r2SCAN+rVV10 run on (111) surface of silicon with every outermost atom terminated by a single hydrogen atom, etch step (*Si)2SiBr2 + HBr(g) → (*Si)SiBr3 + *SiH (HBr breaking the Si-Si back bond; once the site has reacted with 1 HBr), 1.15 nm² cell finished: ΔE_ZPE of adsorption into the pre-reaction state = 0.03 eV
r2SCAN+rVV10 run on (0001) face of β-Si₃N₄ bearing 6.0 NH₂ and 6.0 NH per 100 Å², reaction N-SiH(NMe2)2* + NH2 → N-SiH(NMe2)(NMeCH2)* + NH3 (hydrogen abstraction by a radical; following N-H* + SiH(NMe2)3 → N-SiH(NMe2)2* + HNMe2; the grafted Si is bonded to one NH of the surface), 1.50 nm² cell (remark: no other adsorption site was searched) finished: change in zero-point energy upon adsorption, before any reaction = 0.05 eV
r2SCAN+rVV10 run on clean Au(111) surface, etch step CH3F(g) → CH3 (on 1 Au) + F (on 2 Au) (CH3F breaking its C-F bond), 1.16 nm² cell finished: ZPE correction to E_ads before reaction = 0.01 eV, zero-point correction to ΔEr, infinitely separated reactants to product = -0.07 eV
r2SCAN+rVV10 run on GaN(0001) with a 3:1 OH:H₂O termination of the top-layer Ga atoms, reaction O-H* + ZnEt2 → O-ZnEt* + C2H6 (first ligand exchange), 1.05 nm² cell (remark: the polar slab has an unscreened field) finished: ZPE(adsorbed state before reaction) − ZPE(separated reactants) = 0.01 eV
r2SCAN+rVV10 run on hydroxylated rutile SnO₂ (110) surface with terminal and bridging OH densities of 4.7 and 4.7 nm⁻² respectively, reaction O-H* + InMe3 → O-InMe2* + CH4 (first ligand exchange), 1.29 nm² cell (remark: sensitive to the slab's thickness) finished: ZPE(adsorbed state before reaction) − ZPE(separated reactants) = 0.03 eV
r2SCAN+rVV10 run on Al(111) clean surface, reaction ZnEt2 → ZnEt* + Et* (dissociative adsorption), 1.10 nm² cell finished: ZPE(adsorbed state before reaction) − ZPE(separated reactants) = -0.01 eV, change in the product's energy relative to the separated reactants on including ZPE = 0.00 eV
r2SCAN+rVV10 run on diamond (111) (H-terminated apart from the reacting site), reaction SiH2(g) → SiH2* (addition to dangling bonds; the Si atom bridges the two sites) at two neighbouring top atoms (bare C and bare C), 0.88 nm² cell (remark: a structure isn't fully relaxed; its electronic state is in doubt; one of the step's bonds has already formed) finished: ZPE(adsorbed state before reaction) − ZPE(separated reactants) = 0.15 eV